Simulation summary

| Compound | Space group | Theory | Remark | net spin moment [Bohr magnetons per atom] |
|---|---|---|---|---|
| TmHfNi4 | F-43m | DFT (r2SCAN) | 4f moments left out | 0.00 |
| LaNi3CuAl | P2/m | DFT (r2SCAN) | - | 0.00 |
| Ta3Ni3BP2 | P-62m | DFT (r2SCAN) | the magnetic order is undecided | 0.05 |
| Hg2NiPdS4 | P-1 | r2SCAN+rVV10 | - | 0.00 |
| RbAuI3 | C2/m | DFT (r2SCAN) | - | 0.00 |
| KFeO2 | I-42d | r2SCAN+U | - | 0.00 |
| Cu4Mn3O8 | R-3m | DFT (PBE) | - | 0.00 |
| CaMn2F10 | C2 | r2SCAN+U | the magnetic order is undecided | 0.00 |
| BaV3S6Cl2 | P321 | r2SCAN+rVV10 | the magnetic order is undecided | 0.25 |
| AgLaF4 | I4/mcm | DFT (r2SCAN) | - | 0.00 |
| ZrMn2C2 | P-3m1 | DFT (r2SCAN) | - | 0.00 |
| Sc2O3 | P-3m1 | hybrid DFT (HSE06) | - | 0.00 |
| VBr3 | P-1 | r2SCAN+U+rVV10 | the magnetic order is undecided | 0.50 |
| Cs2NaMnCl6 | P4_2/mnm | DFT (PBE) | - | 0.40 |
| CeCo2AsN | Cmcm | DFT (r2SCAN) | - | 0.00 |
| YSb2O4Cl | P4/mmm | DFT (r2SCAN) | - | 0.00 |
| Cu5FeS4 | P-42m | DFT (r2SCAN) | - | 0.00 |
| NaBi(BO3)2 | Pa-3 | DFT (r2SCAN) | - | 0.00 |
| TlLaSe2 | Pmmn | HSEsol | - | 0.00 |
| CeThAsP | I4_1md | DFT (r2SCAN) | the magnetic order is undecided | 0.13 |
| TaB3 | R-3m | DFT (PBE) | - | 0.00 |
| triclinic TlSbS2 | - | DFT (r2SCAN) | - | 0.00 |
| Cs2O | P4/nmm | DFT (PBE) | - | 0.00 |
| TiZnSb | P4/nmm | DFT (PBE) | - | 0.00 |
| tetradymite (Bi2Te2S) | R-3m | rev-vdW-DF2 | - | 0.00 |
| HfNi3 | Pm-3m | DFT (r2SCAN) | - | 0.00 |
| YbOsSi2 | Cmcm | DFT (r2SCAN) | - | 0.00 |
| ThRhAsN | P4/nmm | DFT (r2SCAN) | the magnetic order is undecided | 0.07 |
| RbLi2YF6 | P4/n | DFT (PBE) | - | 0.00 |
| Sr2Cd17 | R-3m | DFT (r2SCAN) | - | 0.00 |
| Pb2TeBr2 | P-3m1 | r2SCAN+rVV10 | - | 0.00 |
| CsOH·3H2O | Cm | r2SCAN+rVV10 | - | 0.00 |